{"compound": "Ra2SiO4", "space_group": "P3m1", "method": "r²SCAN", "E_f [eV atom⁻¹]": -2.84}